First-principles data

[rVV10] BiGe2ScSe5 (#156), Ag-on-Ge substitution (site 2 of 2), 1 out of 8: density of states within about 0.4 eV of the Fermi level = 0.186 states/eV per atom
[DFT (r2SCAN)] niggliite (PtSn), Ti-on-Pt substitution, 1 out of 16: density of states within about 0.4 eV of the Fermi level = 0.395 states/eV per atom
[r²SCAN+SOC] La4Mg3 (#65), neutral Mg-site vacancy (site 1 of 2), simulation box of 28 atoms: density of states within about 0.4 eV of the Fermi level = 1.270 states/eV per atom
[WC] Cu5Sc6Zn (#65), W-on-Sc substitution (next to 7 Cu, 6 Sc and 1 Zn), 1 out of 18: density of states within about 0.4 eV of the Fermi level = 0.895 states/eV per atom
[hybrid DFT (HSE06)] LaScGa2 (P4/mmm), Sr substituting for La, 1 in 8: density of states within about 0.4 eV of the Fermi level = 0.461 states/eV per atom
[DFT (r2SCAN)] GeNi7 (#187), Co-on-Ni substitution (site 1 of 3), 4.76% Co doping: density of states within about 0.4 eV of the Fermi level = 1.050 states/eV per atom, spin polarisation near the Fermi level = -63.37 %, net spin moment of the cell = 12.86 μB, largest spin moment on one atom = 2.120 μB
[DFT-PBEsol] ordered Sn0.2Ge0.4Si0.4 (#44): density of states within about 0.4 eV of the Fermi level = 0.062 states/eV per atom
[DFT-PBEsol] B2Ta3 (#127), Ti-on-Ta substitution (12-fold site), 1 out of 18: density of states within about 0.4 eV of the Fermi level = 0.324 states/eV per atom
[HSEsol] C3Hf2NTa2 (#47), neutral interstitial C, simulation box of 32 atoms: density of states within about 0.4 eV of the Fermi level = 0.175 states/eV per atom
[BLYP] B1 hafnium nitride, Li-on-Hf substitution, 25% Li doping: density of states within about 0.4 eV of the Fermi level = 0.120 states/eV per atom
[WC] Pt2ScSi2 (#129), Ta-on-Sc substitution, 1 out of 8: density of states within about 0.4 eV of the Fermi level = 0.389 states/eV per atom
[WC] Ca2La2Ru (P4/mmm), neutral Ca vacancy (12-fold site), 30-atom cell: density of states within about 0.4 eV of the Fermi level = 0.979 states/eV per atom
[r²SCAN+rVV10] Pd3V4 (#191): density of states within about 0.4 eV of the Fermi level = 1.080 states/eV per atom
[DFT (r2SCAN)] Ti5NbC2As2 (Amm2): density of states within about 0.4 eV of the Fermi level = 0.443 states/eV per atom, energy of mixing from Nb3CAs and Ti3CAs in the Cmcm structure = -8.596 meV/atom
[r²SCAN+rVV10] HfNi6Si4 (#187) (remark: doubtful: the average over energy may be far from the value at the Fermi level itself, and can even change the other way): density of states within about 0.4 eV of the Fermi level = 0.454 states/eV per atom
[DFT-PBEsol] MoMnGaC (P-3m1): density of states within about 0.4 eV of the Fermi level = 0.506 states/eV per atom, spin polarisation near the Fermi level = -23.64 %, largest spin moment on one atom = 2.010 μB